Computed values

vdW-DF predicts that inverse spinel In2MgO4 (Imma, no. 74) has a formation enthalpy of -2.00 eV per atom.